ZrTi3Se8, neutral Ti vacancy in a sheet, 36-atom cell; DFT-LDA (remark: doubtful: the moment doesn't fit the electron count, so bands are partly filled on this k-mesh); calculated HOMO-LUMO energy gap ΔEHL: 0.000 eV
In4Ga4SiP5Sb2 (Cm), close pair; optPBE-vdW; calculated HOMO-LUMO energy gap ΔEHL: 0.000 eV
Cs2BaCd2Se4 (C2/m), Cl substituting for Se (3-fold site), 1 in 12; GW (G₀W₀@r2SCAN); calculated HOMO-LUMO energy gap ΔEHL: 1.020 eV
ordered W0.5Mo0.5S0.25Te1.75 (P1), Bi-for-Te substitution (site 6 of 7), site fraction 1/14; HSE06 hybrid DFT; calculated HOMO-LUMO energy gap ΔEHL: 0.000 eV